Computed values

DFT-r2SCAN predicts that CaAuZn in Pnma has an electronic DOS in a window of about ±0.4 eV centered on the Fermi energy of 0.507 states/eV per atom.

DFT-r2SCAN gives tin in Cmcm (-3% biaxial strain parallel to (001)) an electronic DOS in a window of about ±0.4 eV centered on the Fermi energy of 0.060 states/eV per atom, a strain energy per atom of 19.68 meV/atom and a mean in-plane normal stress in the tension-positive convention of -2.820 GPa.

optB88-vdW predicts that SrMg₂PbGe in I4mm (remark: doubtful: the average over energy may be far from the value at the Fermi level itself, and can even change the other way) has an electronic DOS in a window of about ±0.4 eV centered on the Fermi energy of 0.350 states/eV per atom.

DFT (LDA) gives SrTaO3 in I4/mcm an electronic DOS in a window of about ±0.4 eV centered on the Fermi energy of 0.234 states/eV per atom.